Relaxed structures from a DFT study of vanadium (V, which isn't a vacancy) on Si's site next to interstitial C in SiC (P63mc)

They can include metastable forms and reference structures, such as a clean host or a free molecule. Learned potentials proposed many of the starting structures, and made any amorphous part.

A periodic cell (C201Si199V, charge +1, net moment 2 μB), relaxed in HSE06:
401
Lattice="15.3638 0 0 -7.6819 13.3055 0 0 0 20.1123" pbc="T T T"
Si 10.754 2.661 0.006
C -1.503 2.672 1.847
C 7.648 2.672 1.847
C -3.047 5.346 1.847
C 9.192 5.346 1.847
C 1.529 13.271 1.847
C 4.616 13.271 1.847
C 0.001 -0.001 1.885
C 3.072 0 1.885
C 6.144 -0.001 1.885
C 1.543 2.664 1.88
C 4.602 2.664 1.88
C 0.004 5.325 1.879
C 3.072 5.324 1.882
C 6.141 5.325 1.879
C -4.609 7.985 1.885
C -1.531 7.988 1.88
C 1.538 7.983 1.882
C 4.607 7.983 1.882
C 7.676 7.988 1.88
C -6.146 10.644 1.885
C -3.073 10.644 1.885
C -0.001 10.637 1.88
C 3.072 10.639 1.879
C 6.146 10.637 1.88
C 10.754 2.661 1.954
Si 9.11 1.712 2.442
Si 12.398 1.712 2.442
Si 10.754 4.559 2.442
Si 0.019 1.774 2.511
Si 3.072 1.775 2.511
Si 6.126 1.774 2.511
Si -1.529 4.44 2.499
Si 1.539 4.437 2.51
Si 4.605 4.437 2.51
Si 7.674 4.44 2.499
Si -3.063 7.113 2.511
Si 0.003 7.099 2.51
Si 3.072 7.096 2.511
Si 6.142 7.099 2.51
Si 9.208 7.113 2.511
Si -4.609 9.76 2.514
Si -1.536 9.757 2.511
Si 1.536 9.754 2.51
Si 4.609 9.754 2.51
Si 7.681 9.757 2.511
Si -6.144 12.417 2.514
Si -3.075 12.417 2.514
Si -0.01 12.401 2.511
Si 3.072 12.409 2.499
Si 6.155 12.401 2.511
V 10.754 2.661 4.189
C 9.052 1.678 4.302
C 12.457 1.678 4.302
C 10.754 4.627 4.302
C 0.024 1.777 4.405
C 3.072 1.774 4.404
C 6.12 1.777 4.405
C -1.538 4.435 4.396
C 1.538 4.437 4.404
C 4.607 4.437 4.404
C 7.683 4.435 4.396
C -3.058 7.116 4.405
C 0.002 7.097 4.404
C 3.072 7.096 4.404
C 6.143 7.097 4.404
C 9.203 7.116 4.405
C -4.609 9.759 4.406
C -1.537 9.758 4.404
C 1.536 9.755 4.404
C 4.609 9.755 4.404
C 7.682 9.758 4.404
C -6.145 12.418 4.406
C -3.074 12.418 4.406
C -0.01 12.396 4.405
C 3.072 12.42 4.396
C 6.155 12.396 4.405
Si 3.072 0 5.027
Si -1.511 2.661 5.02
Si 1.548 2.663 5.027
Si 4.597 2.663 5.027
Si 7.656 2.661 5.02
Si -3.06 5.345 5.02
Si 0.003 5.324 5.022
Si 3.072 5.325 5.026
Si 6.142 5.324 5.022
Si 9.205 5.345 5.02
Si -4.609 7.986 5.025
Si -1.529 7.992 5.027
Si 1.538 7.982 5.026
Si 4.607 7.982 5.026
Si 7.674 7.992 5.027
Si -6.146 10.644 5.027
Si -3.073 10.644 5.027
Si -0.004 10.633 5.027
Si 3.072 10.64 5.022
Si 6.149 10.633 5.027
Si -7.68 13.304 5.025
Si -1.539 13.304 5.025
Si 1.523 13.283 5.02
Si 4.622 13.283 5.02
C 10.754 2.661 5.932
C 3.072 0 6.913
C 6.148 0.002 6.914
C 9.22 0.006 6.917
C 12.289 0.006 6.917
C 15.361 0.002 6.914
C 1.539 2.661 6.914
C 4.607 2.661 6.914
C 7.688 2.66 6.917
C 13.821 2.66 6.917
C -0.002 5.321 6.912
C 3.073 5.322 6.913
C 6.147 5.321 6.912
C 9.222 5.317 6.917
C 12.286 5.317 6.917
C -1.536 7.986 6.914
C 1.536 7.983 6.913
C 4.609 7.983 6.913
C 7.681 7.985 6.914
C 10.754 7.98 6.914
C -6.146 10.644 6.913
C -3.073 10.644 6.913
C -0.002 10.642 6.914
C 3.073 10.646 6.912
C 6.147 10.642 6.914
C 10.755 2.661 7.246
Si 1.537 0.886 7.544
Si 4.608 0.886 7.544
Si 0.01 3.549 7.545
Si 3.073 3.55 7.546
Si 6.135 3.549 7.545
Si -1.531 6.218 7.545
Si 1.538 6.21 7.542
Si 4.607 6.21 7.542
Si 7.676 6.218 7.545
Si -3.073 8.872 7.544
Si 0.001 8.87 7.546
Si 3.073 8.869 7.542
Si 6.144 8.87 7.546
Si 9.218 8.872 7.544
Si -4.609 11.531 7.543
Si -1.538 11.531 7.544
Si 1.531 11.522 7.545
Si 4.614 11.522 7.545
Si 7.683 11.531 7.544
Si 10.754 0.786 7.635
Si 7.678 0.885 7.555
Si 13.831 0.885 7.555
Si 9.131 3.598 7.635
Si 12.378 3.599 7.635
Si 10.754 6.214 7.555
C 1.536 0.887 9.435
C 4.609 0.887 9.435
C 7.683 0.888 9.445
C 13.825 0.888 9.445
C 0.001 3.547 9.437
C 3.072 3.548 9.436
C 6.144 3.547 9.437
C -1.537 6.211 9.437
C 1.536 6.209 9.433
C 4.609 6.209 9.433
C 7.682 6.211 9.437
C 10.754 6.207 9.445
C -3.073 8.87 9.435
C 0 8.87 9.436
C 3.072 8.871 9.433
C 6.145 8.87 9.436
C 9.218 8.87 9.435
C -4.609 11.531 9.434
C -1.537 11.532 9.435
C 1.534 11.531 9.437
C 4.611 11.531 9.437
C 7.682 11.532 9.435
C 10.754 0.865 9.493
C 9.199 3.559 9.493
C 12.31 3.559 9.493
Si 3.072 -0.001 10.057
Si -1.52 2.657 10.085
Si 1.539 2.66 10.059
Si 4.606 2.66 10.059
Si 7.665 2.657 10.085
Si 10.754 2.661 10.088
Si -3.068 5.339 10.085
Si 0.002 5.323 10.059
Si 3.073 5.323 10.057
Si 6.143 5.323 10.059
Si 9.213 5.339 10.085
Si -4.609 7.988 10.061
Si -1.536 7.987 10.059
Si 1.536 7.983 10.057
Si 4.609 7.983 10.057
Si 7.681 7.987 10.059
Si -6.145 10.645 10.057
Si -3.074 10.645 10.057
Si -0.003 10.642 10.059
Si 3.072 10.642 10.059
Si 6.148 10.642 10.059
Si -7.679 13.303 10.061
Si -1.54 13.303 10.061
Si 1.524 13.293 10.085
Si 4.621 13.293 10.085
C 0.001 -0.001 11.946
C 3.073 0 11.942
C 6.144 -0.001 11.946
C 1.536 2.66 11.943
C 4.609 2.66 11.943
C 0 5.322 11.943
C 3.073 5.322 11.941
C 6.145 5.322 11.943
C -4.609 7.985 11.946
C -1.537 7.984 11.943
C 1.536 7.983 11.941
C 4.609 7.983 11.941
C 7.682 7.984 11.943
C -6.145 10.645 11.942
C -3.073 10.645 11.942
C -0.001 10.645 11.943
C 3.072 10.645 11.943
C 6.146 10.645 11.943
C -1.531 2.659 11.96
C 7.676 2.659 11.96
C 10.754 2.661 11.961
C -3.073 5.328 11.96
C 9.218 5.328 11.96
C 1.531 13.302 11.96
C 4.614 13.302 11.96
Si 0.005 1.771 12.58
Si 3.073 1.773 12.571
Si 6.14 1.771 12.58
Si 9.215 1.772 12.585
Si 12.294 1.772 12.585
Si -1.534 4.437 12.58
Si 1.537 4.435 12.571
Si 4.608 4.435 12.571
Si 7.679 4.437 12.58
Si 10.754 4.439 12.585
Si -3.073 7.102 12.58
Si 0 7.098 12.571
Si 3.073 7.096 12.57
Si 6.145 7.098 12.571
Si 9.218 7.102 12.58
Si -4.609 9.759 12.572
Si -1.538 9.758 12.571
Si 1.535 9.756 12.571
Si 4.61 9.757 12.571
Si 7.683 9.758 12.571
Si -6.144 12.418 12.572
Si -3.075 12.418 12.572
Si -0.005 12.415 12.58
Si 3.072 12.415 12.58
Si 6.15 12.415 12.58
C 0.001 1.773 14.468
C 3.072 1.773 14.461
C 6.144 1.773 14.468
C 9.217 1.774 14.471
C 12.291 1.774 14.471
C -1.536 4.436 14.467
C 1.537 4.435 14.46
C 4.608 4.435 14.46
C 7.681 4.436 14.467
C 10.754 4.436 14.471
C -3.073 7.099 14.468
C 0 7.097 14.46
C 3.072 7.096 14.46
C 6.145 7.097 14.46
C 9.218 7.099 14.468
C -4.609 9.759 14.463
C -1.538 9.758 14.461
C 1.535 9.757 14.46
C 4.61 9.757 14.46
C 7.683 9.758 14.461
C -6.145 12.418 14.463
C -3.074 12.418 14.463
C -0.002 12.418 14.468
C 3.072 12.417 14.467
C 6.147 12.418 14.468
Si 3.072 0 15.084
Si -1.535 2.662 15.087
Si 1.538 2.661 15.083
Si 4.607 2.661 15.083
Si 7.68 2.662 15.087
Si 10.754 2.661 15.088
Si -3.072 5.324 15.087
Si 0.002 5.324 15.081
Si 3.072 5.323 15.081
Si 6.143 5.324 15.081
Si 9.217 5.324 15.087
Si -4.609 7.987 15.086
Si -1.536 7.985 15.083
Si 1.536 7.983 15.081
Si 4.609 7.983 15.081
Si 7.681 7.985 15.083
Si -6.145 10.645 15.084
Si -3.073 10.645 15.084
Si -0.002 10.643 15.083
Si 3.072 10.641 15.081
Si 6.147 10.643 15.083
Si -7.679 13.304 15.086
Si -1.539 13.304 15.086
Si 1.536 13.304 15.087
Si 4.609 13.304 15.087
C 0.002 -0.001 16.969
C 3.072 0 16.969
C 6.143 -0.001 16.969
C 9.219 -0.001 16.972
C 12.29 -0.001 16.972
C -1.536 2.662 16.972
C 1.538 2.661 16.967
C 4.607 2.661 16.967
C 7.681 2.662 16.972
C 10.754 2.661 16.972
C -3.072 5.322 16.972
C 0.003 5.324 16.963
C 3.072 5.323 16.966
C 6.142 5.324 16.963
C 9.217 5.322 16.972
C -4.609 7.986 16.969
C -1.536 7.985 16.967
C 1.536 7.983 16.966
C 4.609 7.983 16.966
C 7.681 7.985 16.967
C -6.146 10.645 16.969
C -3.073 10.645 16.969
C -0.002 10.643 16.967
C 3.072 10.641 16.964
C 6.147 10.643 16.967
Si 1.537 0.887 17.597
Si 4.608 0.887 17.597
Si 7.678 0.885 17.592
Si 10.754 0.889 17.597
Si 13.831 0.885 17.592
Si 3.072 3.549 17.594
Si 9.219 3.547 17.597
Si 12.289 3.547 17.597
Si 0.005 3.551 17.589
Si 6.14 3.551 17.589
Si -1.531 6.212 17.589
Si 1.538 6.21 17.594
Si 4.607 6.21 17.594
Si 7.676 6.212 17.589
Si 10.754 6.213 17.592
Si -3.072 8.871 17.597
Si 0.001 8.87 17.594
Si 3.072 8.868 17.594
Si 6.144 8.87 17.594
Si 9.217 8.871 17.597
Si -4.609 11.531 17.598
Si -1.537 11.53 17.597
Si 1.536 11.525 17.589
Si 4.609 11.525 17.589
Si 7.682 11.53 17.597
C 1.537 0.888 19.489
C 4.608 0.888 19.489
C 7.679 0.885 19.482
C 10.754 0.889 19.497
C 13.83 0.885 19.482
C 9.219 3.547 19.497
C 12.289 3.547 19.497
C 0.008 3.554 19.476
C 3.072 3.55 19.485
C 6.137 3.554 19.476
C -1.528 6.214 19.476
C 1.539 6.211 19.486
C 4.606 6.211 19.486
C 7.673 6.214 19.476
C 10.754 6.213 19.482
C -3.072 8.871 19.489
C 0.001 8.869 19.485
C 3.072 8.868 19.486
C 6.144 8.869 19.485
C 9.217 8.871 19.489
C -4.609 11.531 19.49
C -1.537 11.531 19.489
C 1.536 11.521 19.476
C 4.608 11.521 19.476
C 7.682 11.531 19.489
Si 3.072 0 20.11
Si -1.521 2.665 20.083
Si 1.54 2.662 20.105
Si 4.605 2.662 20.105
Si 7.665 2.665 20.083
Si -3.062 5.334 20.083
Si 0.005 5.325 20.103
Si 3.072 5.323 20.107
Si 6.14 5.325 20.103
Si 9.207 5.334 20.083
Si -4.609 7.986 20.108
Si -1.534 7.986 20.105
Si 1.537 7.983 20.107
Si 4.608 7.983 20.107
Si 7.679 7.986 20.105
Si -6.146 10.645 20.11
Si -3.073 10.645 20.11
Si -0.001 10.641 20.105
Si 3.072 10.638 20.103
Si 6.146 10.641 20.105
Si -7.68 13.304 20.108
Si -1.539 13.304 20.108
Si 1.531 13.29 20.083
Si 4.614 13.29 20.083

A periodic cell (C201Si199V, net moment 1 μB), relaxed in HSE06:
401
Lattice="15.3638 0 0 -7.6819 13.3055 0 0 0 20.1123" pbc="T T T"
Si 3.07 -0.001 -0.002
Si 15.361 0 0
Si 10.751 2.659 0.016
Si 0 5.322 -0.001
Si 3.072 5.322 -0.002
Si 1.536 7.983 -0.002
Si 4.608 7.983 -0.002
Si 10.753 7.982 0
Si -3.075 10.643 -0.002
Si 9.216 10.643 -0.001
C 15.36 -0.001 1.886
C -1.527 2.665 1.873
C 1.537 2.663 1.881
C 4.602 2.661 1.879
C 7.664 2.663 1.867
C 10.749 2.658 1.929
C -3.065 5.329 1.873
C 0 5.322 1.886
C 3.071 5.323 1.884
C 6.142 5.321 1.883
C 9.205 5.328 1.869
C -1.535 7.983 1.881
C 1.536 7.982 1.884
C 4.607 7.982 1.884
C 7.678 7.983 1.883
C 10.752 7.981 1.886
C -3.077 10.641 1.883
C -0.003 10.638 1.879
C 3.07 10.642 1.883
C 6.143 10.641 1.883
C 9.215 10.643 1.885
C -4.614 13.304 1.883
C -1.543 13.302 1.881
C 1.528 13.289 1.867
C 4.607 13.291 1.869
Si 9.174 1.749 2.504
Si 0.005 1.775 2.514
Si 3.07 1.773 2.51
Si 6.133 1.771 2.509
Si 12.321 1.752 2.496
Si -1.537 4.435 2.515
Si 1.537 4.435 2.514
Si 4.606 4.433 2.512
Si 7.677 4.43 2.51
Si 10.75 4.472 2.496
Si -3.07 7.101 2.514
Si 0 7.097 2.514
Si 3.072 7.096 2.513
Si 6.143 7.095 2.513
Si 9.212 7.097 2.514
Si -4.613 9.755 2.514
Si -1.539 9.756 2.51
Si 1.533 9.756 2.512
Si 4.606 9.756 2.513
Si 7.678 9.755 2.513
Si -6.15 12.417 2.514
Si -3.079 12.415 2.511
Si -0.009 12.409 2.509
Si 3.066 12.417 2.51
Si 6.143 12.413 2.514
C 9.077 1.692 4.351
C 12.416 1.708 4.352
C 0.028 1.776 4.405
C 3.069 1.769 4.4
C 6.104 1.767 4.398
C -1.53 4.439 4.413
C 1.541 4.437 4.407
C 4.606 4.433 4.405
C 7.677 4.426 4.405
C 10.76 4.577 4.352
C -3.057 7.12 4.405
C 0.004 7.1 4.407
C 3.073 7.097 4.406
C 6.143 7.094 4.406
C 9.205 7.108 4.408
C -4.615 9.755 4.406
C -1.543 9.757 4.4
C 1.533 9.756 4.405
C 4.606 9.756 4.406
C 7.678 9.755 4.405
C -6.151 12.415 4.406
C -3.086 12.411 4.402
C -0.027 12.387 4.398
C 3.062 12.419 4.405
C 6.149 12.401 4.408
V 10.765 2.667 4.841
Si -0.002 0.001 5.025
Si 7.644 2.637 5.019
Si -1.504 2.661 5.034
Si 1.551 2.662 5.025
Si 4.593 2.657 5.024
Si 0.009 5.327 5.03
Si 3.076 5.324 5.028
Si 6.144 5.318 5.025
Si 9.209 5.332 5.024
Si -3.057 5.351 5.034
Si -4.61 7.981 5.025
Si -1.529 7.996 5.025
Si 1.54 7.985 5.028
Si 4.609 7.983 5.026
Si 7.676 7.986 5.026
Si -3.08 10.64 5.023
Si -0.012 10.632 5.024
Si 3.068 10.645 5.025
Si 6.145 10.638 5.026
Si 9.214 10.642 5.025
Si -4.617 13.302 5.023
Si -1.552 13.297 5.018
Si 1.496 13.285 5.019
Si 4.613 13.292 5.024
C 11.432 3.052 6.541
C 10.291 2.394 6.796
C 12.275 0.02 6.918
C 15.358 0.001 6.915
C 7.578 2.641 6.911
C -1.393 2.666 6.927
C 1.581 2.661 6.913
C 4.587 2.656 6.912
C 0.027 5.338 6.922
C 3.085 5.327 6.916
C 6.145 5.321 6.915
C 9.227 5.298 6.918
C -2.997 5.444 6.927
C -1.514 8.022 6.913
C 1.546 7.992 6.916
C 4.614 7.986 6.914
C 7.682 7.981 6.915
C 10.753 7.978 6.915
C -3.083 10.639 6.912
C -0.015 10.628 6.912
C 3.071 10.645 6.915
C 6.143 10.646 6.915
C 9.213 10.642 6.913
C 1.467 13.226 6.911
C -4.619 13.3 6.912
C -1.563 13.29 6.908
Si 1.537 0.888 7.542
Si 4.595 0.883 7.54
Si 7.644 0.865 7.54
Si 6.096 3.545 7.544
Si 3.086 3.552 7.546
Si 1.558 6.222 7.546
Si 4.616 6.215 7.543
Si 7.684 6.208 7.542
Si -3.072 8.871 7.542
Si 0.01 8.88 7.546
Si 3.081 8.874 7.543
Si 6.147 8.871 7.544
Si 9.218 8.869 7.541
Si -4.615 11.528 7.54
Si -1.548 11.521 7.54
Si 1.509 11.49 7.544
Si 4.609 11.534 7.542
Si 7.681 11.532 7.541
Si 10.664 0.756 7.561
Si 13.834 0.899 7.555
Si 9.06 3.536 7.562
Si 0.092 3.56 7.553
Si 12.622 3.74 7.618
Si 10.768 6.209 7.555
Si -1.48 6.284 7.553
C 1.537 0.89 9.436
C 4.606 0.887 9.434
C 7.675 0.883 9.435
C 10.749 0.876 9.433
C 13.828 0.893 9.444
C 6.139 3.549 9.437
C 9.206 3.549 9.433
C 0.022 3.558 9.445
C 3.079 3.552 9.439
C 12.329 3.57 9.448
C -1.517 6.224 9.445
C 1.549 6.217 9.438
C 4.615 6.213 9.436
C 7.684 6.21 9.435
C 10.76 6.207 9.444
C -3.07 8.869 9.436
C 0.007 8.874 9.439
C 3.079 8.873 9.436
C 6.149 8.872 9.436
C 9.22 8.87 9.435
C -4.61 11.531 9.434
C -1.538 11.529 9.434
C 1.534 11.525 9.437
C 4.61 11.533 9.435
C 7.682 11.534 9.435
Si 10.761 2.665 10.02
Si 0.003 0.001 10.058
Si 3.072 -0.001 10.056
Si 12.293 -0.001 10.059
Si -1.509 2.663 10.076
Si 1.55 2.662 10.065
Si 4.609 2.66 10.061
Si 7.671 2.655 10.062
Si -3.058 5.345 10.076
Si 0.017 5.332 10.066
Si 3.081 5.326 10.06
Si 6.146 5.323 10.058
Si 9.218 5.325 10.059
Si -4.607 7.986 10.058
Si -1.529 7.994 10.065
Si 1.543 7.989 10.06
Si 4.613 7.986 10.058
Si 7.684 7.984 10.056
Si -6.145 10.645 10.056
Si -3.074 10.644 10.056
Si -0.002 10.645 10.061
Si 3.074 10.645 10.058
Si 6.147 10.646 10.056
Si -1.543 13.302 10.057
Si 1.526 13.299 10.062
C 0.002 0.001 11.944
C 3.073 0 11.943
C 6.144 -0.001 11.943
C 9.218 0 11.943
C 12.292 0.002 11.942
C 1.542 2.661 11.949
C 4.611 2.66 11.946
C 7.682 2.661 11.943
C 10.762 2.666 11.917
C 0.007 5.326 11.949
C 3.077 5.324 11.945
C 6.148 5.323 11.943
C 9.221 5.322 11.942
C -4.607 7.985 11.944
C -1.533 7.989 11.949
C 1.54 7.986 11.945
C 4.612 7.985 11.943
C 7.684 7.984 11.942
C -6.145 10.645 11.942
C -3.073 10.645 11.943
C 0 10.647 11.946
C 3.074 10.646 11.943
C 6.147 10.646 11.942
C -1.526 2.664 11.952
C -3.065 5.33 11.952
Si 0.007 1.773 12.578
Si 3.076 1.773 12.575
Si 6.146 1.773 12.574
Si 9.224 1.777 12.563
Si 12.294 1.777 12.567
Si -1.529 4.44 12.578
Si 1.542 4.437 12.575
Si 4.612 4.435 12.573
Si 7.683 4.436 12.571
Si 10.759 4.436 12.567
Si -3.07 7.103 12.578
Si 0.004 7.101 12.576
Si 3.076 7.098 12.573
Si 6.147 7.097 12.571
Si 9.22 7.097 12.572
Si -4.609 9.759 12.572
Si -1.536 9.761 12.575
Si 1.538 9.76 12.573
Si 4.611 9.759 12.571
Si 7.683 9.758 12.571
Si -6.145 12.418 12.572
Si -3.074 12.418 12.572
Si -0.001 12.42 12.574
Si 3.074 12.42 12.571
Si 6.147 12.42 12.572
C 0.002 1.774 14.467
C 3.074 1.773 14.465
C 6.147 1.774 14.464
C 9.222 1.776 14.456
C 12.292 1.776 14.459
C -1.534 4.437 14.466
C 1.539 4.436 14.465
C 4.61 4.435 14.463
C 7.683 4.436 14.461
C 10.757 4.435 14.459
C -3.072 7.098 14.467
C 0.001 7.098 14.465
C 3.074 7.097 14.463
C 6.146 7.097 14.462
C 9.219 7.096 14.463
C -4.609 9.758 14.463
C -1.537 9.759 14.465
C 1.537 9.759 14.463
C 4.61 9.758 14.462
C 7.682 9.758 14.461
C -6.145 12.418 14.463
C -3.073 12.418 14.463
C 0 12.42 14.464
C 3.073 12.419 14.461
C 6.146 12.42 14.463
Si 0.001 0 15.086
Si 3.073 -0.001 15.085
Si 6.145 0 15.085
Si 9.22 0.002 15.082
Si 12.291 0.002 15.083
Si -1.536 2.662 15.085
Si 1.539 2.661 15.086
Si 4.61 2.661 15.084
Si 7.684 2.662 15.082
Si 10.756 2.662 15.083
Si -3.072 5.323 15.085
Si 0.003 5.324 15.086
Si 3.075 5.323 15.085
Si 6.146 5.323 15.083
Si 9.219 5.322 15.083
Si -4.609 7.984 15.086
Si -1.535 7.985 15.086
Si 1.538 7.985 15.085
Si 4.61 7.984 15.084
Si 7.682 7.984 15.083
Si -6.146 10.644 15.085
Si -3.073 10.645 15.085
Si 0 10.646 15.084
Si 3.074 10.645 15.083
Si 6.146 10.645 15.083
C 0 -0.001 16.97
C 3.072 -0.001 16.97
C 6.144 -0.001 16.968
C 9.218 0.001 16.968
C 12.29 0.001 16.969
C -1.538 2.662 16.97
C 1.537 2.661 16.97
C 4.608 2.661 16.968
C 7.683 2.661 16.968
C 10.755 2.661 16.968
C -3.073 5.321 16.97
C 0.001 5.323 16.969
C 3.073 5.323 16.969
C 6.145 5.323 16.966
C 9.218 5.321 16.969
C -4.61 7.983 16.97
C -1.537 7.984 16.97
C 1.537 7.984 16.969
C 4.609 7.984 16.969
C 7.682 7.984 16.968
C -6.147 10.644 16.97
C -3.074 10.644 16.97
C -0.001 10.644 16.968
C 3.073 10.644 16.966
C 6.146 10.644 16.968
Si 1.535 0.887 17.599
Si 4.608 0.887 17.598
Si 7.68 0.886 17.596
Si 10.754 0.889 17.6
Si 13.827 0.887 17.598
Si 0.001 3.549 17.597
Si 3.072 3.549 17.598
Si 6.144 3.549 17.594
Si 9.219 3.547 17.6
Si 12.289 3.547 17.601
Si -1.535 6.21 17.597
Si 1.537 6.21 17.599
Si 4.609 6.21 17.598
Si 7.68 6.21 17.595
Si 10.754 6.21 17.598
Si -3.074 8.87 17.599
Si 0 8.87 17.598
Si 3.073 8.87 17.598
Si 6.145 8.87 17.597
Si 9.217 8.87 17.599
Si -4.611 11.531 17.599
Si -1.538 11.531 17.598
Si 1.536 11.53 17.594
Si 4.608 11.53 17.595
Si 7.681 11.531 17.599
C 1.534 0.887 19.49
C 4.606 0.886 19.488
C 7.678 0.885 19.485
C 10.752 0.888 19.493
C 13.826 0.886 19.488
C 0.001 3.55 19.485
C 3.071 3.549 19.487
C 6.14 3.55 19.482
C 9.217 3.546 19.493
C 12.287 3.546 19.496
C -1.535 6.209 19.485
C 1.536 6.209 19.49
C 4.607 6.209 19.489
C 7.677 6.21 19.484
C 10.753 6.209 19.488
C -3.074 8.869 19.49
C 0 8.868 19.487
C 3.072 8.869 19.489
C 6.144 8.87 19.488
C 9.217 8.869 19.49
C -4.612 11.53 19.49
C -1.539 11.529 19.488
C 1.535 11.527 19.482
C 4.607 11.527 19.484
C 7.68 11.531 19.49
Si -1.533 2.662 20.106
Si 1.536 2.662 20.109
Si 4.606 2.662 20.107
Si 7.673 2.661 20.103
Si -3.07 5.325 20.106
Si 6.143 5.322 20.109
Si 9.212 5.324 20.104
Si -1.536 7.982 20.109
Si 7.679 7.982 20.11
Si -0.001 10.642 20.107
Si 3.071 10.643 20.109
Si 6.143 10.643 20.11
Si -1.54 13.304 20.109
Si 1.532 13.298 20.103
Si 4.607 13.299 20.104
